DFT results

At the PBEsol level, Ti3Te [Pm-3m] shows a D(E) averaged from about 0.2 eV below to about 0.2 eV above E_F of 1.317 states/eV per atom, a mean magnitude of the group velocity on the Fermi surface of 2.604 10⁵ m/s, a directionally averaged bare plasma frequency of 4.314 eV, a mean ρ_0 × λ over crystal directions of 8.648 10⁻¹⁶ Ω m² and an energy relative to the Pm-3n phase of 65.60 meV/atom. At the r2SCAN level, tetragonal LaAuGa6 [P4/mmm, tetragonal] (at 10 gigapascals) shows a D(E) averaged from about 0.2 eV below to about 0.2 eV above E_F of 0.235 states/eV per atom. At the rMS-RPBEl level, tetragonal MgHf2Sn [P4/mmm, tetragonal] shows a D(E) averaged from about 0.2 eV below to about 0.2 eV above E_F of 0.762 states/eV per atom and a mean magnitude of the group velocity on the Fermi surface of 4.473 10⁵ m/s. According to r2SCAN+SOC, rhombohedral MgLaCuAu [R3m, rhombohedral] has a D(E) averaged from about 0.2 eV below to about 0.2 eV above E_F of 0.652 states/eV per atom and a mean magnitude of the group velocity on the Fermi surface of 4.803 10⁵ m/s. At the LDA (VWN) level, trigonal Pt3S2Se4 [P-3m1, trigonal] shows a D(E) averaged from about 0.2 eV below to about 0.2 eV above E_F of 0.114 states/eV per atom. According to PBEsol, trigonal In4PSb3 [P3m1, trigonal] has a D(E) averaged from about 0.2 eV below to about 0.2 eV above E_F of 0.056 states/eV per atom, a Voigt–Reuss–Hill shear modulus of 21.05 GPa, a polycrystalline Young's modulus (Hill) of 54.86 GPa, a single-crystal elastic constant C11 of 75.46 GPa, a single-crystal elastic constant C12 of 35.11 GPa and a single-crystal elastic constant C13 of 26.38 GPa. At the HSE06 level, orthorhombic Zr2N [Pnnm, orthorhombic] shows a D(E) averaged from about 0.2 eV below to about 0.2 eV above E_F of 0.350 states/eV per atom. At the mBEEF level, tetragonal PdFeOTe [P4/nmm, tetragonal] (at 1.5 gigapascals) (remark: doubtful: it relaxed to a cell whose proportions differ from the given one's by over 8%) shows a D(E) averaged from about 0.2 eV below to about 0.2 eV above E_F of 0.419 states/eV per atom, a spin polarisation near the Fermi level of -34.52 % and a largest local spin magnetic moment μ_spin of 3.822 μB. According to MS1, tetragonal Au4GaAl3 [P4/mmm, tetragonal] has a D(E) averaged from about 0.2 eV below to about 0.2 eV above E_F of 0.325 states/eV per atom. According to TM, tetragonal Bi2O2Te [I4/mmm, tetragonal] (-1.6% equibiaxial strain in (001)) has a D(E) averaged from about 0.2 eV below to about 0.2 eV above E_F of 0.051 states/eV per atom, an elastic strain energy of 6.077 meV/atom and an average of the two in-plane principal stresses (tension taken as positive) of -2.872 GPa. According to HSE06+D3(BJ), trigonal Zr3S5Te [P3m1, trigonal] (at 3 gigapascals) has a D(E) averaged from about 0.2 eV below to about 0.2 eV above E_F of 0.165 states/eV per atom. According to r2SCAN, orthorhombic FeBi2 [Pnnm, orthorhombic] has a D(E) averaged from about 0.2 eV below to about 0.2 eV above E_F of 0.480 states/eV per atom, a spin polarisation near the Fermi level of -4.06 % and a largest local spin magnetic moment μ_spin of 2.567 μB. At the PBEsol+SOC level, V2MoRe [F-43m] (on the lattice of V2MoCr) shows a D(E) averaged from about 0.2 eV below to about 0.2 eV above E_F of 0.462 states/eV per atom. At the optB86b-vdW level, tetragonal Ti5MoSi2 [P-4m2, tetragonal] shows a D(E) averaged from about 0.2 eV below to about 0.2 eV above E_F of 1.424 states/eV per atom. According to r2SCAN+SOC, hexagonal SrCuGe [P-6m2, hexagonal] has a D(E) averaged from about 0.2 eV below to about 0.2 eV above E_F of 0.564 states/eV per atom and a mean magnitude of the group velocity on the Fermi surface of 5.121 10⁵ m/s. At the HISS level, tetragonal PdAuAgIn [I-4m2, tetragonal] (-2.4% equibiaxial strain in (100)) shows a D(E) averaged from about 0.2 eV below to about 0.2 eV above E_F of 0.267 states/eV per atom, a mean magnitude of the group velocity on the Fermi surface of 13.50 10⁵ m/s, an elastic strain energy of 7.155 meV/atom and an average of the two in-plane principal stresses (tension taken as positive) of -3.334 GPa.